## V_O with 2 La replacing 2 adjacent Hf near the a-HfO2/a-SiO2 interface, 5.5 Å into the amorphous HfO2 from interface 1
HSE results
remark: one site in one model; this method missed its lab check
isotropic Hf-177 hyperfine coupling of the atom with the most spin (charge state -1): 63.1 MHz